Simulation summary

AM05 gives ZnScAlTe4 (zinc scandium aluminum telluride) (space group I-4) (remark: doubtful: it includes the strain energy of another functional's geometry) an E_f of -0.5 eV atom⁻¹.
vdW-DF gives LaNi2S4 (space group I41/a) (remark: doubtful: it includes the strain energy of another functional's geometry) an E_f of -1.0 eV atom⁻¹.
DFT (PBEsol) predicts that Sr3Cd2SnGe (strontium cadmium tin germanide) (space group C2/c) (remark: doubtful: it relaxed to a cell whose proportions differ from the given one's by over 8%) has an E_f of -0.5 eV atom⁻¹.
DFT (LDA) predicts that WRuIr2O8 (tungsten ruthenium iridium oxide) (space group Cmm2) has an E_f of -1.6 eV atom⁻¹.
DFT (PBEsol) gives the Ba-Ca-Pt compound BaCaPt (space group P4/nmm) an E_f of -0.6 eV atom⁻¹.
WC gives the Ti-Au compound Ti4Au3 (space group I4/mmm) (remark: doubtful: it includes the strain energy of another functional's geometry) an E_f of -0.4 eV atom⁻¹.
HSE06+D3(BJ) gives C5H5ClIN (space group P21/m) (remark: doubtful: it includes the strain energy of another functional's geometry) an E_f of -0.1 eV atom⁻¹.
DFT (PBEsol) gives Co5NiO8 (cobalt nickel oxide) (space group F-43m) (remark: doubtful: the cell isn't fully relaxed) an E_f of -1.1 eV atom⁻¹.